{"formula": "AcCuSe₂", "sg": "P2₁/c", "xc": "r²SCAN", "ρ_calc [g cm⁻³]": 7.41, "formation energy with respect to competing phases [meV atom⁻¹]": 14, "cohesive energy [eV atom⁻¹]": 4.66}
{"formula": "Cs₂CoCrS₄", "sg": "C2/m", "xc": "r²SCAN+rVV10", "stabilisation of the most favourable collinear or non-collinear magnetic structure with respect to FM [meV per magnetic atom]": 147}
{"formula": "TlAu3I4", "sg": "P-1", "xc": "r²SCAN+rVV10", "ΔEf [eV atom⁻¹]": -0.17}
{"formula": "Fe₁₁Co₃Zn₂", "sg": "Pm3̄m", "xc": "r²SCAN", "ρ_calc [g cm⁻³]": 8.13, "cohesive energy [eV atom⁻¹]": 4.35, "DOS at EF [per eV per atom]": 0.184}
{"formula": "CaCu₂P₂", "sg": "I4/mmm", "xc": "r²SCAN+rVV10", "computed VBM–CBM gap [eV]": 0.00}
{"formula": "Ti₃PbBi₂", "sg": "P6̄m2", "xc": "r²SCAN", "volume [Å^3/atom]": 23.5}
{"formula": "MgZrN₂", "sg": "P4/mmm", "xc": "r²SCAN", "modulus of rigidity (G) [GPa]": 160, "elastic modulus [GPa]": 385}
{"formula": "CsYbCl₃", "sg": "Pm3̄m", "xc": "DD-r²SCANH with spin-orbit coupling", "Eg^dir − Eg (DD-r2SCANH) [eV]": 0.00}
{"formula": "Li₂PbS₃", "sg": "Cmc2₁", "xc": "r²SCAN+rVV10", "modulus of rigidity (G) [GPa]": 13, "elastic modulus [GPa]": 35}
{"formula": "Y₂MgMnO₆", "sg": "P2₁/c", "xc": "GGA-PBE", "volume [Å^3/atom]": 11.1}
{"formula": "CsLiBe2As2", "sg": "P-3m1", "xc": "r²SCAN+rVV10", "magnetic moment [μ_B/atom]": 0.00}
{"formula": "ReRuSiP", "sg": "Pmc2₁", "xc": "r²SCAN", "computed VBM–CBM gap [eV]": 0.00}